First-principles data

Within r²SCAN+rVV10, AuSn4(001) on ZrSiO4(100) (remark: this method failed a lab check: work of separation) is found to have a work of separation per unit area of 0.511 J/m².
MoSe2(0001) on AgScO2(0001) was studied in r²SCAN+rVV10, where its work of separation per unit area equals 0.955 J/m², its shortest interatomic distance across the interface equals 2.47 Å and its interface dipole Δ equals 0.323 eV.
Within r²SCAN+rVV10, LiCl(100) on CaWO4(001) is found to have a work of separation per unit area of 0.772 J/m², a shortest interatomic distance across the interface of 1.96 Å and an interface dipole Δ of -0.105 eV.
ScPd3(110) on ThO2(110), lattice match 2 was studied in r²SCAN+rVV10 (remark: this method failed a lab check: work of separation), where its work of separation per unit area equals 1.35 J/m².
Pt(111) on Nb3Si2(100), lattice match 3 was studied in r²SCAN+rVV10, where its work of separation per unit area equals 5.21 J/m², its shortest interatomic distance across the interface equals 2.33 Å and its Φ(film) − Φ(substrate) equals 2.40 eV.
P6/mmm NdGa2(0001) on C2/c SrSiO3(10-1) was studied in r²SCAN+rVV10 (remark: this method failed a lab check: work of separation), where its work of separation per unit area equals 0.944 J/m².
Within r²SCAN+rVV10, Pd(111) on As(0001) is found to have a work of separation per unit area of 2.21 J/m², a shortest interatomic distance across the interface of 2.33 Å and a Φ(film) − Φ(substrate) of 0.892 eV.
C2/c Y2GeO5(10-1) on I41/a ZrGeO4(112) was studied in r²SCAN+rVV10, where its work of separation per unit area equals 1.84 J/m², its shortest interatomic distance across the interface equals 1.78 Å and its interface dipole Δ equals -0.496 eV.
LiTa3O8(110) on BaSnO3(110) was studied in r²SCAN+rVV10, where its work of separation per unit area equals 1.77 J/m², its shortest interatomic distance across the interface equals 1.87 Å and its interface dipole Δ equals 1.93 eV.
P6/mmm BaAg5(10-10) on P213 CoSi(100) was studied in r²SCAN+rVV10, where its work of separation per unit area equals 1.88 J/m², its shortest interatomic distance across the interface equals 2.50 Å and its Φ(film) − Φ(substrate) equals -1.82 eV.
Within r²SCAN+rVV10, P-3m1 MgI2(0001) on R-3m KDyS2(0001) is found to have a work of separation per unit area of 0.175 J/m², a shortest interatomic distance across the interface of 3.70 Å and an interface dipole Δ of 0.385 eV.
Within r²SCAN+rVV10, Cu2O(110) on RbSmO2(10-14), lattice match 2 is found to have a work of separation per unit area of 1.51 J/m², a shortest interatomic distance across the interface of 1.84 Å and an interface dipole Δ of 2.13 eV.
Within r²SCAN+rVV10, ZnSnF6(01-12) on MoSe2(0001) is found to have a work of separation per unit area of 0.195 J/m², a shortest interatomic distance across the interface of 2.95 Å and an interface dipole Δ of 0.398 eV.
I-43m Pd16S7(110) on Pnma ThSe2(100) was studied in r²SCAN+rVV10 (remark: this method failed a lab check: work of separation), where its work of separation per unit area equals 1.40 J/m².
Within r²SCAN+rVV10, Zr2InN(0001) on Pt2B(0001) is found to have a work of separation per unit area of 5.18 J/m², a shortest interatomic distance across the interface of 2.63 Å and a Φ(film) − Φ(substrate) of -0.844 eV.
Within r²SCAN+rVV10, V(110) on Ti5Si3(10-10) is found to have a work of separation per unit area of 5.10 J/m², a shortest interatomic distance across the interface of 2.43 Å and a Φ(film) − Φ(substrate) of 0.314 eV.
Within r²SCAN+rVV10, LaRh2(111) on LaMg2(111) is found to have a work of separation per unit area of 2.70 J/m², a shortest interatomic distance across the interface of 2.46 Å and a Φ(film) − Φ(substrate) of -0.0509 eV.
Within r²SCAN+rVV10, hexagonal Co(0001) on hexagonal CdS(0001)A (remark: this method failed a lab check: work of separation) is found to have a work of separation per unit area of 1.54 J/m².
c-BN(110) on Sr3SiO5(101) was studied in r²SCAN+rVV10, where its work of separation per unit area equals 1.45 J/m², its shortest interatomic distance across the interface equals 1.41 Å and its interface dipole Δ equals 2.17 eV.
Within r²SCAN+rVV10, V(110) on Sr4P2O(001), lattice match 2 (remark: this method failed a lab check: work of separation) is found to have a work of separation per unit area of 1.43 J/m².
TaN(10-10) (P-62m) on Ba3V2O8(0001) was studied in r²SCAN+rVV10 (remark: this method failed a lab check: work of separation), where its work of separation per unit area equals 2.42 J/m².
Within r²SCAN+rVV10, WSe2(0001) on Ag2O3(010) is found to have a work of separation per unit area of 0.668 J/m², a shortest interatomic distance across the interface of 1.69 Å and an interface dipole Δ of -1.36 eV.
Ta(110)/baddeleyite-structured ZrO2(111) was studied in r²SCAN+rVV10 (remark: this method failed a lab check: a work of adhesion's change between two substrates), where its interface separation energy equals 2.38 J/m², its work of adhesion (limited to the metal's work of cohesion) equals 2.38 J/m² and its equilibrium contact angle equals 99.6 degrees.
Cmcm NbB(010) on Fm-3m Ir(111) was studied in r²SCAN+rVV10, where its work of separation per unit area equals 5.77 J/m², its shortest interatomic distance across the interface equals 2.58 Å and its Φ(film) − Φ(substrate) equals -1.62 eV.